Calculations on TcTe7S4O27Cl in P1 with r2SCAN+rVV10 yield a density of 4.38 g/cm³, an energy above competing phases of 53 meV/atom and a cohesive energy of 4.10 eV/atom.

Calculations on CaAg3F6 in Cmmm with HSE06, on the structure from r2SCAN yield an electronic permittivity of 3.15.

Calculations on La4Mg3W3O18 in P-1 with HSE06 hybrid DFT yield a calculated least direct gap of 4.41 eV, a calculated band gap with spin-orbit coupling of 4.37 eV, a density of 6.71 g/cm³ and an energy above competing phases of 33 meV/atom.

With r2SCAN meta-GGA, we obtain for BaWS4 in Pnma an electronic permittivity by r2SCAN of 5.25.

With r2SCAN meta-GGA, we obtain for Zr3V2Si3C in P63/mcm a net magnetic moment of 0.00 μB/atom.

Calculations on Al4As2S3 in Cmc21 with r2SCAN+rVV10 yield a volume of 22.6 Å³/atom.

Calculations on Lu6WO12 in R-3 with HSE06 hybrid DFT yield a formation energy of -3.40 eV/atom.

Calculations on KLiCa2Mg2Mn2V2(PO4)6 in P1 with r2SCAN+U yield a bulk modulus of 100 GPa.

Calculations on Ca3Cd2As2Se2 in Pnnm with HSE06 hybrid DFT yield a calculated least direct gap of 1.53 eV.

Calculations on WTe in P63/m with r2SCAN+rVV10 yield a formation energy of -0.03 eV/atom.

Calculations on CaIr2Si2 in I4/mmm with r2SCAN meta-GGA yield a density of 9.59 g/cm³, an energy above competing phases of -115 meV/atom, a cohesive energy of 6.15 eV/atom and a states at Fermi level of 0.25 per eV per atom.

With HSE06 hybrid DFT, we obtain for ZnTiN2 in Pm a calculated band gap of 2.60 eV.